According to r2SCAN, the (100) surface plane of CoFeLaB$_2$ in #119 (5.4 Å film) has a surface energy of 2.50 J/m2. According to rMS-RPBEl, the (100) surface plane of Ga$_2$SbS$_4$ in #87 (3.6 Å film) (remark: doubtful: it includes the strain energy of another functional's geometry) has a surface energy of 0.27 J/m2.